Calculated properties

SnBiPd2 in P-6m2, No. 187; PET-OMAD-S (machine-learned potential); modulus of rigidity (Hill average): 25.10 GPa; Hill-averaged Young's modulus: 69.70 GPa; elastic tensor component C11: 121.0 GPa; elastic tensor component C12: 95.58 GPa; elastic tensor component C13: 89.30 GPa; elastic tensor component C33: 148.3 GPa
AlGaInP3 in C222_1, No. 20; MACE-MPA-0+D3(BJ) (machine-learned potential); modulus of rigidity (Hill average): 39.02 GPa; Hill-averaged Young's modulus: 101.8 GPa; highest Gamma-point phonon wavenumber of the calculated cell: 419.7 cm-1; energy relative to the Imm2 ordering: 3.167 meV per atom
Ta5NbRu6 in C2/m; PET-OMAD-S (machine-learned potential); modulus of rigidity (Hill average): 73.64 GPa; Hill-averaged Young's modulus: 201.0 GPa; Poisson's ratio (Hill): 0.364; longitudinal acoustic velocity (polycrystalline average): 4.909 km s⁻¹; transverse acoustic velocity vT in polycrystalline form: 2.267 km s⁻¹; Debye temperature from elastic constants: 305.0 K
tetragonal BaO2 in I4/mmm, No. 139; r²SCAN+rVV10; modulus of rigidity (Hill average): 41.60 GPa; Hill-averaged Young's modulus: 106.7 GPa; elastic tensor component C11: 142.8 GPa; elastic tensor component C12: 76.64 GPa; elastic tensor component C13: 35.12 GPa